Simulation summary

* Ag3AuZn in C2/c: PET-OMat-S (machine-learned potential) (remark: without LO-TO splitting) ω$_{max}$(Γ) 166 cm-1
* cubic spinel Rh$_{2}$CuO$_{4}$: HSE06 theoretical electronic band gap 0.00 eV
* Ca2TaCo4Si3 in P-4m2: optB86b-vdW (remark: doubtful: it includes the strain energy of another functional's geometry) E$_{form}$ -0.49 eV atom⁻¹
* Pb$_{2}$Co$_{4}$MnTi in P4/nmm, #129: PBEsol (remark: without LO-TO splitting) ω$_{max}$(Γ) 247 cm-1
* Zr5Pt4Au in P4/mmm: r²SCAN theoretical electronic band gap 0.00 eV
* TiNbCSi in R3m, #160: PBEsol V/N 13.3 Å3/atom
* MoSnS$_{2}$Se$_{2}$ in C2/m, #12: rVV10 density of electronic states g(E) within roughly 0.2 eV on either side of the Fermi level 0.613 states/eV per atom
* CrMnTiO$_{6}$ in P312, #149, sheared by +3.6% between the [0001] and [1$\bar{1}$00] axes: r²SCAN (remark: not the ground state; doubtful: the cells may differ in a second way, such as a distortion that only some of them made, so their differences needn't come from the stated change) energy difference ΔE with respect to the unstrained lattice -0.385 meV/atom, shear stress τ 3.626 GPa
* Cu$_{3}$Ni$_{3}$Ti$_{2}$ in R32, #155: TPSS density of electronic states g(E) within roughly 0.2 eV on either side of the Fermi level 0.497 states/eV per atom
* ScSnCl5 in Immm: PBEsol V/N 29.7 Å3/atom
* Fe2PtB2 in P4/mbm: HSE06 density of electronic states g(E) within roughly 0.2 eV on either side of the Fermi level 0.252 states/eV per atom, spin polarization ratio near the Fermi energy -47.19 %, largest atomic spin magnetic moment 2.971 μ_B
* CuNiCo in P3m1, #156: rSCAN density of electronic states g(E) within roughly 0.2 eV on either side of the Fermi level 0.925 states/eV per atom, average band velocity magnitude at E$_{F}$ 3.473 10⁵ m/s, spin polarization ratio near the Fermi energy -68.91 %, largest atomic spin magnetic moment 1.953 μ_B
* GaAlAg$_{2}$S$_{4}$ in I$\bar{4}$2m, #121: MACE-MPA-0 (machine-learned potential) lowest ω$_{opt}$(Γ) (< 0 if imaginary) 46.08 cm-1
* Ta2Co3Si in P63/mmc: r²SCAN bulk modulus K 268 GPa
* Ga$_{2}$ZnSeTe$_{3}$ in C2, #5: PET-OMAD-S (machine-learned potential) E$_{form}$ -0.40 eV atom⁻¹
* BiCu$_{3}$ in P6$_{3}$/mmc, #194: PET-OMAD-S (machine-learned potential) V/N 15.5 Å3/atom
* Cu$_{5}$NiRh$_{4}$ in P3m1, #156, (0001) biaxial strain, ε = +1%: LDA magnetization M 0.09 μB per atom
* CdAgPS$_{4}$ in I$\bar{4}$, #82, lattice fixed to that of NaCdPS$_{4}$: r²SCAN m$_{e}$* 0.25 m_e
* TlIr$_{2}$Sc$_{4}$ in R$\bar{3}$m, #166: r²SCAN E$_{form}$ -0.76 eV atom⁻¹
* B2 VRu in Pm-3m: rSCAN density of electronic states g(E) within roughly 0.2 eV on either side of the Fermi level 1.579 states/eV per atom, average band velocity magnitude at E$_{F}$ 3.085 10⁵ m/s
* Co$_{2}$Nb$_{2}$SiGe in P$\bar{4}$m2, #115, uniaxial strain ε = +1.2% along [001]: MS-PBEl (remark: doubtful) orientationally averaged effective hole mass (harmonic average) 0.585 m_e
* potassium metaniobate in Pm$\bar{3}$m, #221, uniaxial strain ε = +1% along [001]: HSE06 density 4.709 g/cm^3, avg. NN distance r$_{NN}$ 2.156 Å, shortest bond length from K to its first coordination sphere 2.810 Å, longest K–X distance (X = first-shell neighbor) 2.826 Å, strain averaged over the two transverse directions -0.166 % [experiment: unstrained KNbO3 (cubic perovskite, Pm-3m): density 4.634 g/cm³ (calculated from crystal structure)]
* CoPt4Ni8 in C2/m: MACE-MPA-0 (machine-learned potential) E$_{form}$ -0.07 eV atom⁻¹
* Ti$_{5}$C$_{4}$O in R$\bar{3}$m, #166: HSE06 V/N 9.9 Å3/atom